Simulation summary

Crystal  System  Theory  Remark  ¹⁷O C_Q [MHz]
am-InGaZnO₄  O atom (bonded to 1 In and 2 Ga; 3.84 Å from the defect) at interstitial H (charge -1; as a hydroxyl; nearest metals Zn at 2.4 Å, Zn at 2.5 Å, Ga at 2.5 Å, Ga at 2.5 Å and In at 2.8 Å)  LAK on r²SCAN geometries  such values missed their lab check; a learned potential made the glass; metals trap two of the electrons, and in HSE06 such forms are almost never as stable as charge +1  4.20